DFT results

compound & symmetry & method & largest local d moment surviving at long times in the paramagnet [μB] & maximum equal-time d-shell moment [μB] & quasiparticle mass renormalisation \\
\hline
PRuSr & #129 & PBEsol+DMFT & 0.071 & 1.421 & 1.057 \\